Calculated properties

Sc2Hf2Zr (R-3m) was studied in r²SCAN, where its N(E$_{F}$) including spin-orbit coupling equals 1.26 per eV per atom and its spin-orbit-corrected cohesive energy E$_{coh}$ equals 5.05 eV per atom.

Within r2SCAN+rVV10, Cu$_{2}$MnRb$_{2}$Te$_{4}$ (C2/m) is found to have a N(E$_{F}$) including spin-orbit coupling of 0.31 per eV per atom.

CuInPt$_{2}$ (I4/mmm) was studied in r²SCAN, where its N(E$_{F}$) including spin-orbit coupling equals 0.27 per eV per atom.

Within r2SCAN+rVV10, rubidium hexabromoantimonate(IV) (Fm$\bar{3}$m) is found to have a N(E$_{F}$) including spin-orbit coupling of 0.35 per eV per atom.

Sm3Os2O10 (P-1) was studied in r²SCAN (remark: 4f levels left out), where its N(E$_{F}$) including spin-orbit coupling equals 0.21 per eV per atom.

BiSb$_{3}$Te$_{2}$Y$_{6}$ (C2/m) was studied in r2SCAN+rVV10, where its N(E$_{F}$) including spin-orbit coupling equals 0.32 per eV per atom.

Within r²SCAN, CoNiIr2 (Cm) is found to have a N(E$_{F}$) including spin-orbit coupling of 1.18 per eV per atom and a spin-orbit-corrected cohesive energy E$_{coh}$ of 5.46 eV per atom.

Within r2SCAN+rVV10, Au$_{2}$Ba$_{2}$BiSb (P$\bar{6}$m2) is found to have a N(E$_{F}$) including spin-orbit coupling of 0.05 per eV per atom.

Within r²SCAN, Al$_{3}$Au$_{4}$Mg$_{2}$ (Cmce) is found to have a N(E$_{F}$) including spin-orbit coupling of 0.29 per eV per atom.

Within r²SCAN, NiPt (Cmm2) is found to have a N(E$_{F}$) including spin-orbit coupling of 1.00 per eV per atom and a spin-orbit-corrected cohesive energy E$_{coh}$ of 4.92 eV per atom.

Within r²SCAN, HgO$_{2}$Yb (R$\bar{3}$m) is found to have a N(E$_{F}$) including spin-orbit coupling of 0.41 per eV per atom.

B$_{2}$La$_{2}$Rh$_{5}$Sn (P4/mbm) was studied in r²SCAN, where its N(E$_{F}$) including spin-orbit coupling equals 0.32 per eV per atom.